1. CdTe (F-43m) with I on 3.12% of the Te sites (4.5×10²⁰ cm⁻³), periodic array of neutral dopants, at the undoped r2SCAN+rVV10 lattice, no spin-orbit coupling: TASK on r2SCAN geometries (remark: not checked against measurements; the sampled k-points may miss some valleys) height of the Fermi level above the conduction band bottom 0.872 eV
2. heavily Re-doped In2O3 (Ia-3) with 3.12% substitution on the In sublattice (9.5×10²⁰ cm⁻³), ordered neutral dopants, site CN = 6 (O neighbors), undoped-host lattice (r2SCAN), site sym. -3, w/o SOC: TASK on r2SCAN geometries (remark: not checked against measurements) εF − εc for the undoped host with a jellium background at matched electron concentration 1.119 eV